First-principles data

Calculations on orthorhombic Cd1 Cs2 Ge1 S4 [Fddd] with r2SCAN+rVV10 yield an electron effective mass along [001] of 0.80 m_0, an electron mass parallel to the b-axis of 0.88 m_0 and a conduction-band effective mass along a of 1.1 m_0.